r2SCAN meta-GGA run on Sc2InAlN4 (Pm), uniaxial strain ∥ [010]: -2% finished: longest center-to-vertex distance in the N coordination polyhedron = 2.205 Å, strain averaged over the two transverse directions = 0.757 %
r2SCAN meta-GGA run on GaAl2N3 (Imm2) finished: longest center-to-vertex distance in the N coordination polyhedron = 1.961 Å
r2SCAN meta-GGA run on LaLu3N2Se2F2 (Cm), (010)-plane biaxial strain: -0.5% finished: longest center-to-vertex distance in the N coordination polyhedron = 2.347 Å, (010) out-of-plane strain = 0.272 %
DFT (PBEsol) run on Al4NP3 (Amm2), (001)-plane biaxial strain: +1.5% finished: longest center-to-vertex distance in the N coordination polyhedron = 2.130 Å, (001) out-of-plane strain = -1.768 %
r²SCAN+rVV10 run on AlBN2 (Pm), uniaxial strain ∥ [100]: +2% finished: longest center-to-vertex distance in the N coordination polyhedron = 1.608 Å, strain averaged over the two transverse directions = -0.127 %
r2SCAN meta-GGA run on GaAlB2N4 (Cm), -2.4% biaxial strain in the (100) plane finished: longest center-to-vertex distance in the N coordination polyhedron = 1.873 Å, (100) out-of-plane strain = 1.134 %
r2SCAN meta-GGA run on Be2PN3 (Cmc21), uniaxial strain ∥ [001]: +1.5% finished: longest center-to-vertex distance in the N coordination polyhedron = 1.840 Å, strain averaged over the two transverse directions = -0.161 %
r2SCAN meta-GGA run on Ga2NSb (Pmc21), pressure: 4 GPa finished: longest center-to-vertex distance in the N coordination polyhedron = 2.052 Å, relative volume change = -4.014 %
r2SCAN meta-GGA run on baddeleyite-type NbNO (P21/c), (010)-plane biaxial strain: +1.5% finished: longest center-to-vertex distance in the N coordination polyhedron = 2.239 Å, (010) out-of-plane strain = -0.952 %
DFT (PBEsol) run on ScGaAlN3 (Imm2), uniaxial strain ∥ [010]: -1.5% finished: longest center-to-vertex distance in the N coordination polyhedron = 2.202 Å, strain averaged over the two transverse directions = 0.429 %
r2SCAN meta-GGA run on Ba2N2H (C2/c), (001)-plane biaxial strain: +2% finished: longest center-to-vertex distance in the N coordination polyhedron = 1.280 Å, (001) out-of-plane strain = -1.555 %
r2SCAN meta-GGA run on Ba2N2F (C2/c), (001)-plane biaxial strain: -1% finished: longest center-to-vertex distance in the N coordination polyhedron = 1.282 Å, (001) out-of-plane strain = 0.660 %
r2SCAN meta-GGA run on PNO (I212121), (010)-plane biaxial strain: -3% finished: longest center-to-vertex distance in the N coordination polyhedron = 1.559 Å, (010) out-of-plane strain = 0.228 %
r2SCAN meta-GGA run on La4N2S3 (C2/c), uniaxial strain ∥ [010]: +1.5% finished: longest center-to-vertex distance in the N coordination polyhedron = 2.407 Å, strain averaged over the two transverse directions = -0.499 %
r2SCAN meta-GGA run on Y2AlN3 (Immm), (010)-plane biaxial strain: +2.4% finished: longest center-to-vertex distance in the N coordination polyhedron = 2.510 Å, (010) out-of-plane strain = -1.696 %
r2SCAN meta-GGA run on YScIn2N4 (Pmm2), -3% uniaxial strain along [001] finished: longest center-to-vertex distance in the N coordination polyhedron = 2.391 Å, strain averaged over the two transverse directions = 0.724 %